HISS run on trigonal Hf₂Ti₂O (P-3m1) (remark: without LO-TO splitting) finished: top zone-centre optical mode = 471 cm^-1